At the r2SCAN+rVV10 level, the reaction O-SnMe(NMe2)2* + O3 → O-Sn(NMe2)2(OOOMe)* (oxidant's insertion; following O-H* + SnMe(NMe2)3 → O-SnMe(NMe2)2* + HNMe2; the grafted Sn is bonded to one O of the surface) on silanol-terminated SiO₂(101) in the α-cristobalite structure, αOH = 4.9 OH/nm² (single silanols only) (1.63 nm² supercell) shows a change in zero-point energy from the separated reactants to the product of 0.15 eV.
At the r2SCAN+rVV10 level, the ligand transfer F* + AlCl(CH3)2 → CH3* + AlFCl(CH3), which hands CH3 to a top Al atom (originally bonded to 3 O and 3 F; already with 1 CH3 in place of as many F) on fluorinated α-Al₂O₃(0001) with 15.3×10¹⁴ F/cm² (1.37 nm² supercell) (remark: a surface atom is also pulled from its site; other bonds change too; the product has a lower form) shows a zero-point contribution to the reaction energy with reactants and products both at infinite separation of -0.01 eV.